Ba2ZnSeO6 in R-3m; DD-r2SCANH; theoretical band gap 3.78 eV
Ti2Pd3NiGe3 in Amm2, orthorhombic; DFT-LDA; theoretical band gap 0.00 eV